Calculated properties

crystal	space group	system	theory	remark	result	experiment
Co2PtNi2Al5	-	(101) slab, thickness ≈ 8 Å, indices referred to the ordered cell, Cu substituted for the outermost Al	DFT (PBEsol)	-	density of states within about 0.2 eV of the Fermi energy 0.582 states/eV per atom; spin polarization around the Fermi energy -14.53 %; largest atomic spin magnetic moment 1.146 Bohr magnetons	-
NbWS2Te2	Cm	-	HSE06+D3(BJ)	doubtful: it includes the strain energy of another functional's geometry	ΔEf -0.70 eV/atom	-
HfZrTi6Pd8In4Sb4	C2	-	HSE06 hybrid DFT	-	ΔEf -0.71 eV/atom	-
Mg2Au9Zn	P4/mmm	neutral interstitial B atom, 24-atom simulation cell	BEEF-vdW	-	density of states within about 0.4 eV of the Fermi energy 0.284 states/eV per atom	-
MgIn2HfO6	R3	In-site Ga (site 1 of 2), site fraction 1/8	PET-OMAD-S+D3(BJ) (machine-learned potential)	-	substitution energy -0.51 eV	-
SnSSe	C2/c	two-dimensional (2D) nanosheet, 1 ML	HSE06+D3	-	calculated direct band gap 2.088 eV	-
BeZn3SeTe3	Cm	(010) surface, 10.3 Å film	r²SCAN+D4	-	E_vac − E_VBM 5.58 eV	-
rhombohedral bismuth iron oxide	-	Fe-site Sc, site fraction 1/8	revTPSS	doubtful: it includes the strain energy of another functional's geometry	substitution energy -5.30 eV	-
Rb2NbF6	P-3m1	F-site O, site fraction 1/18	HSE06 hybrid DFT	doubtful: the cell isn't fully relaxed	substitution energy -1.47 eV	-
CsAuSe2S	C2/c	(001) surface, 10.6 Å film	HSE06 hybrid DFT	-	surface energy σ 0.06 J/m^2	-
YVO4 (yttrium vanadate)	I4_1/amd	vanadium-site Ni, site fraction 1/8	DFT-LDA	-	calculated widest band gap in the vicinity of the Fermi level 1.022 eV; calculated energy gap between occupied and unoccupied states 0.326 eV	undoped YVO4 (I41/amd): band gap = 3.5 eV
Ag2HgSiOTe3	Cm	-	DFT (PBEsol)	-	ΔEf -0.31 eV/atom	-